{"compound": "Bi4As2Se3", "space_group": "P-3m1", "system": "-1% uniaxial strain along [1-100]", "method": "mTASK", "calculated band gap [eV]": 1.13}